Simulation summary

## Ca₄NBr₅ [No. 12]
r2SCAN+rVV10 results
E_f: -2.02 eV atom⁻¹

## CoCr(PO₄)₂ [No. 11]
HSE06 results
largest unsigned sphere-projected magnetic moment among cobalt sites: 3.05 μ_B
largest unsigned sphere-projected magnetic moment among chromium sites: 2.41 μ_B
largest unsigned sphere-projected magnetic moment among oxygen sites: 0.15 μ_B

## BaAuGa₂Si [No. 44]
r2SCAN results
number of 4p electrons per gallium atom in filled states: 2.4
occupied Ga 4p band centre relative to EF: -3.41 eV
number of 3p electrons per silicon atom in filled states: 3.2
occupied Si 3p band centre relative to EF: -3.16 eV

## Ta₃MoCr₈ [No. 156]
r2SCAN results
average QTAIM charge of Ta: 0.76 e
average QTAIM charge of Mo: -0.02 e
average QTAIM charge of Cr: -0.28 e

## Rb₃Tl₃SrBr₈ [No. 166]
r2SCAN+rVV10 shifted to the HSE06 gap results
E_onset (direct absorption, α = 1/μm): 4.68 eV
calculated energy difference ΔE (absorption onset minus band gap): 0.23 eV
E_onset (direct absorption, α = 10/μm): 5.16 eV
absorption coefficient at 589 nm from direct transitions: 0.00 per μm
ideal solar cell efficiency for a 0.5 μm thick absorber with direct absorption only: 0.0 %

## CaSF [Cmce]
r2SCAN results
magnitude of the S quadrupole coupling constant: 43.5 MHz
highest S NQR frequency: 21.7 MHz
EFG tensor eigenvalue Vzz for F: -1.12 ×10²¹ V/m²
EFG asymmetry parameter η at the F site: 0.23

## FeNiIrGa [No. 216]
r2SCAN results
nearest-neighbour bond length d(Fe–Ir): 2.55 Å
nearest-neighbour bond length d(Fe–Ni): 2.55 Å
nearest-neighbour bond length d(Ni–Ga): 2.55 Å

## LaCuZn [No. 12]
r2SCAN results
volume: 20.8 Å3/atom

## CaRh₂IrC [No. 123]
r2SCAN results
calculated band gap Eg: 0.00 eV

## RbAgB₂Cl₈ [No. 148]
r2SCAN+rVV10 results
electron DOS effective mass: 1.1 m_e
effective density of states for electrons at T = 300 K: 2.8e+19 cm⁻³
splitting between the lowest and second-lowest conduction bands: 1.30 eV
mh: 3.8 m_e
effective hole mass for density of states calculations: 8.3 m_e
valence band effective density of states Nv at 300 K: 6e+20 cm⁻³

## Ba₂BiCu₄O₈ [No. 65]
r2SCAN results
E_f: -1.44 eV atom⁻¹

## wurtzite copper iodide
r2SCAN+rVV10 results
slope of Eg versus pressure: 65.4 meV/GPa
calculated hydrostatic deformation potential of the gap (dE_g/dlnV): -3.09 eV
calculated dE_g^dir/d ln V: -3.09 eV
K: 47.2 GPa
experiment: CuI (F-43m): bulk modulus = 35.5 GPa